Simulation summary

When Ba$_{5}$Al$_{5}$Sn in P$\bar{6}$m2, #187 (geometry optimized at the r²SCAN level) is calculated with HSE06 + Boltzmann transport with a constant relaxation time (remark: the same calculation in r2SCAN missed its lab check on Hall coefficients for a constant mean free path), the ordinary low-field Hall coefficient R$_{H}$ for B ∥ a at 295 K (negative for electrons) is 9.32 ×10⁻¹⁰ m³/C, the ordinary Hall coefficient R$_{0}$ in the low-field limit (T = 295 K, H ∥ c, negative for electrons) is -14.4 ×10⁻¹⁰ m³/C and the orientationally averaged weak-field ordinary Hall coefficient at 295 K is 1.42 ×10⁻¹⁰ m³/C. We ran r²SCAN+rVV10 on r²SCAN geometries on an interstitial Be atom in amorphous hydrogenated silicon carbonitride, a-SiCN:H, containing 39 at.% H (q = +1, E$_{F}$ = E$_{g}$/2 above the VBM, average of the lowest-energy sites of all cells) (remark: not checked against measurements; the glass is a bond-switching model; charge or spin leaves the guest in some cells) and found that its formation energy with μ_Be = E(bulk Be) is 1.26 eV and its insertion energy relative to an isolated Be atom is -2.62 eV. When the reaction N-H* + HfCp2Me2 → N-Hf(C5H5)2Me* + CH4 (HfCp2Me2 = bis(cyclopentadienyl)dimethylhafnium) on a-Si$_{3}$N$_{4}$ slab terminated by NH$_{2}$ (4.3 nm⁻²) and NH (4.3 nm⁻²) (A = 1.16 nm² per cell) is calculated with rev-vdW-DF2//r²SCAN+rVV10 (remark: not checked against measurements; its edge-sharing tetrahedra may be unusually reactive; one patch of a glass that a learned potential made; the slab has a lower form), the ΔE$_{r}$ for forming the adsorbed products from the non-interacting reactants is -1.87 eV, the ΔE$_{rxn}$ (separated reactants → separated products) is -1.70 eV and the energy of desorption of the volatile product is 0.18 eV. When an O atom (neighbours Ga at 1.81 Å (which has 4 O), Zn at 1.96 Å (4 O), Zn at 1.96 Å (4 O); 2.81 Å from the defect) at an O vacancy (charge 0; the missing O was bonded to 1 In, 1 Ga and 2 Zn; nearest metals In at 1.7 Å, Ga at 1.7 Å, Zn at 2.4 Å, Zn at 2.8 Å and In at 3.6 Å) in amorphous InGaZnO4 is calculated with r²SCAN with half a core hole (remark: such values missed their lab check; a learned potential made the glass), the shift in the O K-edge absorption threshold with respect to the same atom without the defect is -0.48 eV and the E$_{centroid}$(with defect) − E$_{centroid}$(without defect) for the same atom's O K-edge absorption is 0.42 eV. We ran RPBE ΔSCF on r²SCAN+rVV10 geometries on a C atom (bonded to 3 H and N; one of 6 alike) of intact adsorbed HfCp(NMe2)3 on bare Ir(111) (coverage 0.98 per nm²) (remark: not checked against measurements) and found that its C 1s XPS chemical shift vs. gas-phase Hf(C5H5)[N(CH3)2]3 (C bonded to 3 H and N) after adding the surface's pre-adsorption work function is -0.04 eV. When (CH$_{3}$)$_{3}$CNH* → (CH$_{3}$)$_{3}$CN* + H* on Mo(110) is calculated with r²SCAN+rVV10//rev-vdW-DF2 (remark: the same calculation in rev-vdW-DF2 missed its lab check), the forward activation barrier from the adsorbed reactant is 0.32 eV. We ran CCSD(T)//ωB97X-D3(BJ) on the gas-phase proton-transfer reaction GeH$_{4}$ + HI → GeH$_{3}$I + H$_{2}$ and found that its molar reaction enthalpy Δ$_{r}$H at T = 298 K is -61.0 kJ/mol. When bare 4H-SiC(11-20) is calculated with r²SCAN+rVV10 (remark: a thin slab's edges, which may be those of its other face), the valence-band maximum (VBM) referenced to the vacuum level is -5.64 eV and the E$_{CBM}$ (vs. vacuum) is -4.63 eV. When LiIrGa2 in Fm-3m (r2SCAN structure) is calculated with DFT (r2SCAN), the specific Sharvin conductance, (001) plane is 0.915 ×10¹⁵ S/m², the specific Sharvin conductance, (110) plane is 0.895 ×10¹⁵ S/m² and the specific Sharvin conductance, (111) plane is 0.902 ×10¹⁵ S/m². We ran DFT (r2SCAN) on hcp Ru(0001) with 7.9 H atoms per nm², deposited at random and annealed (mean of 2 samples, 101 Å² surface cell) (remark: not checked against measurements) and found that its k∥-conserving fraction of electron reflection is 0.76 and its proportion of electrons scattered into another band on reflection is 0.24. When CaCu5-type SrPt$_{5}$ (geometry optimized at the r²SCAN level) is calculated with r²SCAN with spin–orbit coupling + Boltzmann transport with a constant mean free path (remark: the same calculation in r2SCAN missed its lab check; the mean Hall coefficient's sign depends on the scattering that is assumed), the ordinary low-field Hall coefficient R$_{H}$ for B ∥ a at 295 K (negative for electrons) is -0.820 ×10⁻¹⁰ m³/C, the ordinary Hall coefficient R$_{0}$ in the low-field limit (T = 295 K, H ∥ c, negative for electrons) is 0.343 ×10⁻¹⁰ m³/C and the orientationally averaged weak-field ordinary Hall coefficient at 295 K is -0.432 ×10⁻¹⁰ m³/C. We ran RPBE on Al$_{2}$O$_{3}$ in R$\bar{3}$c, #167 (corundum prototype, [0001] tensile test, uniaxial stress state) and found that its true tensile stress at 1% strain is 4.10 GPa, its true tensile stress at 2.5% strain is 10.0 GPa, its true tensile stress at 5% strain is 19.6 GPa, its true tensile stress at 7.5% strain is 28.7 GPa, its true tensile stress at 10% strain is 37.2 GPa and its true tensile stress at 12.5% strain is 44.6 GPa. We ran DFT (r2SCAN) on Mg-segregated Mo(001)/TiN(001) coincidence interface (solute at the most open of the Mo sites, 0.79 nm² of interface per solute, matching 8:9 surface unit cells, rotated 45°, TiN at -0.7% and -0.7% strain) (remark: not checked against measurements; an idealized interface, with no sites tried inside the TiN) and found that its segregation energy from substitutional solution in bulk molybdenum (negative when the solute is bound) is -0.71 eV. We ran ωB97X-D3(BJ) on gaseous Mo(CO)(PH3)⁻ (doublet, rearranged, anion of: carbonyl(phosphine)molybdenum) and found that its d(Mo–C) is 1.842 Å and its d(Mo–P) is 2.305 Å. We ran RPBE//r²SCAN+rVV10 on the reaction Al (adatom) + Ga (top layer) → Al (top layer) + Ga (adatom) (an adatom's exchange into the top layer) on GaAs(110) clean surface (A = 1.35 nm² per surface cell) (remark: not checked against measurements) and found that its reaction energy (ΔE$_{rxn}$) is -0.65 eV. When W diffusing by the vacancy mechanism in TiSi$_{2}$ in Fddd, #70 (on the Ti sublattice, in a pair with one Ti vacancy, cell setting with a < b < c) is calculated with optB86b-vdW on r²SCAN geometries (remark: the same calculation in r2SCAN missed its lab check), the Q at fixed vacancy concentration is 5.17 eV. When the reaction O-Hf(C5H5)(NMe2)2* + H2O → O-Hf(C5H5)(NMe2)(OH)* + HNMe2 (co-reactant's ligand exchange; following O-H* + HfCp(NMe2)3 → O-Hf(C5H5)(NMe2)2* + HNMe2; the grafted Hf is bonded to two O and one OH of the surface) on hydroxylated monoclinic HfO$_{2}$(001) with 7.6 bridging OH/nm² (A = 1.06 nm² per surface cell) is calculated with RPBE//r²SCAN+rVV10 (remark: not checked against measurements), the ΔE$_{ads}$ before reaction (negative if bound) is -0.20 eV, the ΔE$_{rxn}$ from the separated reactants to the separated products is -1.44 eV, the energy of the separated products relative to the separated reactants, at the best site found is -2.05 eV, the E(adsorbed products) − E(separated reactants), before desorption is -0.57 eV and the energy required to desorb the gaseous product is -0.87 eV. We ran hybrid DFT (HSE06) on interstitial O in non-crystalline Ga-Zn oxide of metal ratio Ga:Zn = 2:1 (site with a peroxo group for q = 0, binding Ga (1.90 Å) and two Zn (2.15, 2.31 Å) through one O, and two Zn (2.01, 2.04 Å) through the other) (remark: a learned potential made the glass; not checked against measurements, and a related check on crystals missed; one site in one model) and found that its (0/2-) thermodynamic transition level above the valence band edge is 1.50 eV. We ran rev-vdW-DF2 on Ta in place of one Co atom 3.0 Å below the Co/Si-terminated CoSi(100) surface and found that its Ta z-coordinate relative to the top atoms of the clean slab (positive towards vacuum) is -2.82 Å, its displacement Δr of Ta from its nominal lattice site is 0.23 Å, its d$_{min}$(Ta–Co) is 2.50 Å, its d$_{min}$(Ta–Si) is 2.52 Å, its Bader net atomic charge Q(Ta) is 0.98 e and its Δr$_{max}$ (host atoms) is 0.50 Å. When iodine abstraction by the Si-terminated NiSi$_{2}$(111) surface (SiI$_{3}$N(C(CH$_{3}$)(NCH(CH$_{3}$)$_{2}$))(CH(CH$_{3}$)$_{2}$)* → SiI$_{2}$N(C(CH$_{3}$)(NCH(CH$_{3}$)$_{2}$))(CH(CH$_{3}$)$_{2}$)* + I*) is calculated with harmonic transition-state theory on r²SCAN+rVV10//rev-vdW-DF2 (remark: the same calculation in rev-vdW-DF2 missed its lab check on barriers; the barrier may be too low, as DFT didn't follow the whole path), the log10(k$_{rev}$/s⁻¹) at 300 °C, per site at unit coverages is -4.6 and the log10 γ at 300 °C, γ = reaction probability per gas-surface collision is -6.2. We ran r²SCAN-D4//ωB97X-D3(BJ) on the process C$_{6}$F$_{12}$O(g) + e⁻ → CF$_{3}$CF$_{2}$C(O)C(CF$_{3}$)$_{2}$(g) + F⁺(g) + 2e⁻ (parent molecule: perfluoro(2-methyl-3-pentanone)) and found that its thermochemical threshold at 0 K is 21.74 eV. When a missing Ni atom in B2 NiAl in Pm$\bar{3}$m, #221 is calculated with DFT (r2SCAN) (remark: not checked against measurements), the principal value of the isotropic elastic dipole tensor, P (positive = expansive) is -3.3 eV. We ran HSE06-D3(BJ)//r²SCAN+rVV10 on the etch step (*Si)CF3 + F2(g) → *SiF + CF4(g) (F2 breaking the last C-Si back bond; once the site has reacted with 2 F2; C in place of the reacting Si atom) on Si(100)-(2×1):F with one F per dimer atom (simulation cell of 1.18 nm²) (remark: its k-points omit Γ, so the gap may be too wide; may include the relief of strain in an etched pit) and found that its computed E$_{g}$ (thin slab with surface states, after the step, any gaseous product desorbed) is 2.03 eV, its slab HOMO energy vs. vacuum after reaction, with any gas-phase product removed is -7.21 eV and its vacuum-referenced energy of the slab's lowest unoccupied state after reaction and desorption of any volatile product is -5.18 eV. When Al(CH$_{3}$)Br on Al-terminated γ-TiAl(110) is calculated with rev-vdW-DF2, the Bader charge on the adsorbate (net) is -0.59 e, the ΔWF on adsorption, 1.37 nm² per adsorbate is 0.20 eV and the wavenumber of the stiffest harmonic adsorbate mode is 3004 1/cm.